First-principles data

[optB88-vdW//PBE0-D3(BJ)] gas-phase reaction CH2CCCCH2 → CH2CCCCH + H: enthalpy change for the reaction at 298 K = 345.8 kJ mol⁻¹
[optB88-vdW//PBE0-D3(BJ)] gas-phase reaction SiI3OCH3 → SiI2OCH3 + I: enthalpy change for the reaction at 298 K = 268.9 kJ mol⁻¹
[ωB97M-V//PBE0-D3(BJ)] the gas-phase reaction Al(CH3CH(CH3)O)(N(CH3)2)2 → Al(N(CH3)2)2 + CH3CH(CH3)O (remark: not checked against measurements): enthalpy change for the reaction at 298 K = 494.1 kJ mol⁻¹
[PBE0-D3(BJ)] gas-phase reaction Sc(NEtMe)3 → ScH(NEtMe)2 + MeN=CHMe (remark: not checked against measurements): ΔH(298 K) of reaction = 186.5 kJ mol⁻¹, molar reaction entropy Δ_rS_m at 298 K and 1 bar = 185 J/(mol K)
[PBE0-D3(BJ)] gas-phase reaction IrO2 → IrO + O (remark: not checked against measurements; spin-orbit coupling is treated only roughly): enthalpy change for the reaction at 298 K = 526.8 kJ mol⁻¹, ΔrS at 298 K, 1 bar = 125 J/(mol K)
[CCSD(T)//ωB97X-D3(BJ)] gas-phase reaction between Si(CH₃)₄ and OH yielding Si(CH₂)(CH₃)₃ and H₂O by abstraction: molar reaction enthalpy ΔrH at T = 298 K = -72.1 kJ mol⁻¹
[r2SCAN-D4//PBE0-D3(BJ)] the gas-phase reaction Rh(CH2CHCH2)3 → Rh(CH2CHCH2) + CH2CHCH2CH2CHCH2 (remark: not checked against measurements): enthalpy change for the reaction at 298 K = 250.8 kJ mol⁻¹
[ωB97M-V//ωB97X-D3(BJ)] gas-phase reaction HfCpCl3 + Si(CH3)(OSiH3)3 → Hf(CH3)CpCl2 + SiCl(OSiH3)3, second reactant: a molecular model of a methyl; surface modeled: a low-k organosilicate (remark: not checked against measurements): molar reaction enthalpy ΔrH at T = 298 K = 100.9 kJ mol⁻¹, Gibbs free energy of reaction at 100 °C and 1 bar = 92.9 kJ mol⁻¹, Gibbs free energy of reaction at 200 °C and 1 bar = 91.4 kJ mol⁻¹, Gibbs free energy of reaction at 300 °C and 1 bar = 89.9 kJ mol⁻¹, Gibbs free energy of reaction at 400 °C and 1 bar = 88.4 kJ mol⁻¹